compound, space group, theory, result
La₂CaSe₄, Fd-3m, r2SCAN+rVV10, energy separation ΔE to the next valence band 0.00 eV
AgBa₂TeO₆, I4/m, r2SCAN meta-GGA, magnetic moment per atom 0.00 μB per atom
ZnIr₄Sc₅, P4/mmm, r2SCAN meta-GGA, scandium 3d density of states at the Fermi energy per eV per scandium atom 0.19; iridium 5d density of states at the Fermi energy per eV per iridium atom 0.094; zinc 3d density of states at the Fermi energy per eV per zinc atom 0.010
InYRb₂Cl₆, P2₁/c, r2SCAN+rVV10 shifted to the HSE06 gap, threshold energy for direct absorption of 1 per micrometer 4.41 eV; calculated energy difference ΔE (absorption onset minus band gap) 0.09 eV; threshold energy for direct absorption of 10 per micrometer 4.55 eV; coefficient of direct absorption for 589 nm light 0.00 per μm; ideal solar cell efficiency for a 0.5 μm thick absorber with direct absorption only 0.0 %
HfBaSi₃O₉, P-6c2, r2SCAN meta-GGA, energy separation ΔE to the next valence band 0.09 eV
cubic MnLaO₃, -, r2SCAN+U, "ε″ (interband, 0.5 eV) 2.4; ε″ (interband, 0.75 eV) 2.6; ε″ (interband, 1 eV) 3.1; ε″ (interband, 1.25 eV) 4.1; ε″ (interband, 1.5 eV) 3.9; ε″ (interband, 2 eV) 3.0"
ZnZr₆Sc, Amm2, r2SCAN meta-GGA, "colour parameter L* 81; CIELAB a* (+ red, − green) 1; CIELAB b* (+ yellow, − blue) 1; C* value in CIELAB color space 2"
Y4CTeSe2, P2/m, r2SCAN meta-GGA, Vzz at the C nucleus -0.62 ×10²¹ V/m²; C quadrupolar asymmetry parameter ηQ 0.07; Vzz at the Te nucleus 7.10 ×10²¹ V/m²; Te quadrupolar asymmetry parameter ηQ 0.68
SnSrK₂Cl₆, R3, r2SCAN+SOC, energy separation of the spin-split valence bands 0.00 meV; conduction-electron spin splitting 28 meV; spin-splitting strength α in the conduction band 0.27 eV Å
ordered Hg₀.₅Cd₀.₅I, R3m, r2SCAN+rVV10, electron effective mass in the ab plane 0.43 mₑ; electron effective mass along [001] 0.45 mₑ
C₂₀H₂₂Cl₂CuN₂O₂, P-1, r2SCAN+rVV10 shifted to the HSE06 gap, "refractive index at 589 nm in a direction 32° from the a axis 1.56; n(589 nm) at 61° from the b axis 1.89; n (λ = 589 nm, E at 25° to c) 2.11"
CuLaBN, P4/nmm, r2SCAN meta-GGA, electron occupation of the 2p subshell per boron atom 2.2; occupied B 2p band centre relative to EF -3.97 eV; electron occupation of the 2p subshell per nitrogen atom 3.9; occupied N 2p band centre relative to EF -4.28 eV
Pt₂Y₃, P-3m1, r2SCAN meta-GGA, ρλ product along the least favorable axis 19.6 ×10⁻¹⁶ Ω m²
Ba₃NI₃, C2/m, r2SCAN+rVV10 shifted to the HSE06 gap, threshold energy for direct absorption of 1 per micrometer 3.12 eV; calculated energy difference ΔE (absorption onset minus band gap) 0.38 eV; threshold energy for direct absorption of 10 per micrometer 3.60 eV; coefficient of direct absorption for 589 nm light 0.00 per μm; ideal solar cell efficiency for a 0.5 μm thick absorber with direct absorption only 3.5 %
Pd₅Ti₄, P6₃/mcm, r2SCAN meta-GGA, average Ti Bader charge 1.36 e; average Pd Bader charge -1.08 e
Al₃MnHf₂, P6₃/mmc, r2SCAN meta-GGA, density of states at the Fermi energy including spin-orbit interaction 0.46 per eV per atom; atomisation energy per atom including spin-orbit effects 4.83 eV per atom
AcCrOSe2, C2/m, r2SCAN meta-GGA, ρλ product along the least favorable axis 255 ×10⁻¹⁶ Ω m²
C₁₃H₁₈N₂O₃Sn, P-1, r2SCAN+rVV10 shifted to the HSE06 gap, threshold energy for direct absorption of 1 per micrometer 3.04 eV; calculated energy difference ΔE (absorption onset minus band gap) 0.01 eV; threshold energy for direct absorption of 10 per micrometer 3.07 eV; coefficient of direct absorption for 589 nm light 0.00 per μm; ideal solar cell efficiency for a 0.5 μm thick absorber with direct absorption only 3.9 %
GaGeTe, R-3m, r2SCAN+SOC, energy separation of the spin-split valence bands 0.00 meV; linear spin-splitting coefficient for holes 0.00 eV Å; conduction-electron spin splitting 0.00 meV; spin-splitting strength α in the conduction band 0.00 eV Å
Hf₄O, Fdd2, r2SCAN meta-GGA, volume-specific absorption cross-section σ_abs/V of a small sphere in H₂O (400–700 nm) 14 μm²/μm³; volume-specific absorption cross-section σ_abs/V of a small sphere in H₂O (700–1350 nm) 4.5 μm²/μm³
Au₄Rh₂La₃, C2/m, r2SCAN meta-GGA, Drude plasma energy ħΩ_p 2.96 eV; Fermi-surface rms average of vF 4.07 ×10⁵ m/s; bulk resistivity × electron mean free path 24.1 ×10⁻¹⁶ Ω m²; minimum plasma frequency 2.58 eV; largest intraband plasma frequency 3.29 eV; ρλ product along the best axis 20.2 ×10⁻¹⁶ Ω m²
Sn₄Co₄La₃, I-43m, r2SCAN meta-GGA, volume 22.2 Å^3/atom
RbKMnSe2S, C2/m, r2SCAN+rVV10, magnetic moment per atom 0.00 μB per atom
CuZr5S10, P1, r2SCAN meta-GGA, stiffness coefficient c44 33.8 GPa; stiffness coefficient c55 42.4 GPa; stiffness coefficient c66 22.5 GPa; stiffness coefficient c14 8.8 GPa; stiffness coefficient c15 -2.0 GPa; stiffness coefficient c16 3.3 GPa